DFT results

At the r2SCAN level, an O atom (bonded to 3 In and 1 Ga; 3.92 Å from the defect) at interstitial H (charge -1; as H on metal; nearest metals In at 2.0 Å, In at 2.0 Å, Ga at 3.0 Å, Ga at 3.2 Å and In at 3.5 Å) in amorphous In-Ga-O with In:Ga = 2:1 (remark: not checked against measurements; a learned potential made the glass; usually not the lowest form at this charge; includes a lasting rearrangement of the glass; without the cell's charged background, about 0.2 eV higher per unit of positive charge; with the core hole its sign may differ) shows an initial-state oxygen 1s core-electron binding energy minus its mean value in the film without defects of -0.58 eV and an initial-state O 1s core-level binding energy shift relative to the same atom in the defect-free structure of -0.01 eV.
At the r2SCAN level, an O atom (bonded to 1 In and 2 Ga; 3.25 Å from the defect) at an O vacancy holding one H (charge -1; as H on metal; the missing O was bonded to 2 In and 2 Ga; nearest metals Ga at 1.8 Å, In at 2.4 Å, Ga at 2.5 Å, In at 3.1 Å and In at 3.3 Å) in amorphous In-Ga-Zn-O (In:Ga:Zn = 2:3:1) (remark: not checked against measurements; a learned potential made the glass; it may ionize in a larger cell; metals trap two of the electrons, and in HSE06 such forms are almost never as stable as charge +1; without the cell's charged background, about 0.2 eV higher per unit of positive charge; with the core hole its sign may differ) shows an initial-state oxygen 1s core-electron binding energy minus its mean value in the film without defects of 0.39 eV and an initial-state O 1s core-level binding energy shift relative to the same atom in the defect-free structure of 0.20 eV.